DFT results

Crystal	Space group	Method	Result
Sc3ZrN4	Cmmm	r2SCAN	Sc rms displacement from equilibrium along a, ⟨u_a²⟩^(1/2), at 298 K 0.054 angstrom; root mean square displacement (RMSD) of Sc along the crystallographic b axis at 298 K 0.054 angstrom; u_rms of Sc along c at 298 K 0.055 angstrom; Zr rms displacement from equilibrium along a, ⟨u_a²⟩^(1/2), at 298 K 0.050 angstrom; root mean square displacement (RMSD) of Zr along the crystallographic b axis at 298 K 0.051 angstrom; u_rms of Zr along c at 298 K 0.049 angstrom
Li(O2)4	R-3m	r²SCAN+rVV10	u_rms of Li along c at 298 K 0.127 angstrom; u_rms of Li perpendicular to c at 298 K 0.169 angstrom; u_rms of O along c at 298 K 0.135 angstrom; u_rms of O perpendicular to c at 298 K 0.178 angstrom
LiNi2P3O10	P2_1/m	r²SCAN+U	P rms displacement from equilibrium along a, ⟨u_a²⟩^(1/2), at 298 K 0.063 angstrom; root mean square displacement (RMSD) of P along the crystallographic b axis at 298 K 0.068 angstrom; u_rms of P along c at 298 K 0.060 angstrom; O rms displacement from equilibrium along a, ⟨u_a²⟩^(1/2), at 298 K 0.085 angstrom; root mean square displacement (RMSD) of O along the crystallographic b axis at 298 K 0.089 angstrom; u_rms of O along c at 298 K 0.082 angstrom
ZnGa2SiAs4	I-42m	r2SCAN	u_rms of Zn along c at 298 K 0.103 angstrom; u_rms of Zn perpendicular to c at 298 K 0.101 angstrom; u_rms of Ga along c at 298 K 0.091 angstrom; u_rms of Ga perpendicular to c at 298 K 0.091 angstrom; u_rms of Si along c at 298 K 0.081 angstrom; u_rms of Si perpendicular to c at 298 K 0.083 angstrom
ZnBeTe2	Pmc21	r²SCAN+rVV10	Te rms displacement from equilibrium along a, ⟨u_a²⟩^(1/2), at 298 K 0.097 angstrom; root mean square displacement (RMSD) of Te along the crystallographic b axis at 298 K 0.096 angstrom; u_rms of Te along c at 298 K 0.090 angstrom
Ca3Ge(SO4)2(OH)6·3H2O	P6_3/mmc	r2SCAN	u_rms of S along c at 298 K 0.074 angstrom; u_rms of S perpendicular to c at 298 K 0.089 angstrom; u_rms of O along c at 298 K 0.099 angstrom; u_rms of O perpendicular to c at 298 K 0.122 angstrom
Ba2InGaO5	Imma	r2SCAN	Ba rms displacement from equilibrium along a, ⟨u_a²⟩^(1/2), at 298 K 0.090 angstrom; root mean square displacement (RMSD) of Ba along the crystallographic b axis at 298 K 0.080 angstrom; u_rms of Ba along c at 298 K 0.084 angstrom; In rms displacement from equilibrium along a, ⟨u_a²⟩^(1/2), at 298 K 0.060 angstrom; root mean square displacement (RMSD) of In along the crystallographic b axis at 298 K 0.085 angstrom; u_rms of In along c at 298 K 0.060 angstrom
Ag2InGaTe4	I-42m	r²SCAN+rVV10	u_rms of Te along c at 298 K 0.126 angstrom; u_rms of Te perpendicular to c at 298 K 0.138 angstrom
La2ZnPdO6	P2_1/c	r2SCAN	Pd rms displacement from equilibrium along a, ⟨u_a²⟩^(1/2), at 298 K 0.058 angstrom; root mean square displacement (RMSD) of Pd along the crystallographic b axis at 298 K 0.057 angstrom; u_rms of Pd along c at 298 K 0.058 angstrom; O rms displacement from equilibrium along a, ⟨u_a²⟩^(1/2), at 298 K 0.086 angstrom; root mean square displacement (RMSD) of O along the crystallographic b axis at 298 K 0.090 angstrom; u_rms of O along c at 298 K 0.088 angstrom
hexagonal InGaO3	P6_3/mmc	r2SCAN	u_rms of In along c at 298 K 0.084 angstrom; u_rms of In perpendicular to c at 298 K 0.057 angstrom; u_rms of Ga along c at 298 K 0.060 angstrom; u_rms of Ga perpendicular to c at 298 K 0.059 angstrom; u_rms of O along c at 298 K 0.074 angstrom; u_rms of O perpendicular to c at 298 K 0.071 angstrom
Sr4CaO5	I4/m	r2SCAN	u_rms of Sr along c at 298 K 0.074 angstrom; u_rms of Sr perpendicular to c at 298 K 0.076 angstrom; u_rms of Ca along c at 298 K 0.092 angstrom; u_rms of Ca perpendicular to c at 298 K 0.078 angstrom; u_rms of O along c at 298 K 0.091 angstrom; u_rms of O perpendicular to c at 298 K 0.087 angstrom
AuIn3O6	P-1	r2SCAN	Au rms displacement from equilibrium along a, ⟨u_a²⟩^(1/2), at 298 K 0.066 angstrom; root mean square displacement (RMSD) of Au along the crystallographic b axis at 298 K 0.056 angstrom; u_rms of Au along c at 298 K 0.059 angstrom; In rms displacement from equilibrium along a, ⟨u_a²⟩^(1/2), at 298 K 0.064 angstrom; root mean square displacement (RMSD) of In along the crystallographic b axis at 298 K 0.068 angstrom; u_rms of In along c at 298 K 0.073 angstrom